Computed values

With r2SCAN+rVV10, we obtain for the Ba₃SnO(100)/cubic La(100) interface, fit 2 a W_sep of 1.40 J m⁻², a minimum interfacial distance of 3.63 angstrom and a work function difference (Ba₃SnO minus La) of 0.136 eV.